crystal & case & method & remark & mean effective coordination number of Ce & mean bond length of Ce [Å] & mean Bader charge of Ce [e] & mean change in the bond vectors far from the dopants [Å] \\
\hline
free-standing Hf0.5Zr0.5O2 slab (parent phase: polar orthorhombic Pca21, orientation: (001), cation layers: 6) & polar axis c, Hf and Zr in alternate planes, 1×2 cell, with 2 × (OH⁻ added on the positive face and H⁺ added on the negative face), doped with 1 Ce for Hf per 53 Å² cell, dopants in the outermost cation layer at the polarization's positive face & r2SCAN+rVV10 & not checked against measurements & 4.6 & 2.202 & 2.35 & 0.01 \\